1. CaMgZr₂N₄ (P2/m): r2SCAN meta-GGA high-frequency dielectric constant ε_∞ (r2SCAN) 8.13
2. CsNaPtP₂ (Cmcm): r2SCAN+rVV10 lowest optical phonon frequency at Γ 55 cm-1, top of the phonon spectrum at Γ with the LO–TO correction applied 512 cm-1